First-principles data

PBE0 run on ordered MoSe₀.₅Te₁.₅ (P3m1), under uniaxial strain of -1.6% in the [0001] direction finished: calculated energy band gap = 1.58 eV
PBEsol run on MgCdSnGeO₆ (R3) finished: formation energy per atom = -1.87 eV/atom